ordered WS₁.₅Se₀.₅ [Cm, no. 8] by PBE+D3(BJ) -> calculated energy band gap 0.8 eV
Sr₂PH(11-20) slab [P3m1, no. 156], slab thickness = 8.8 Å by HSE06 -> calculated energy band gap 1.9 eV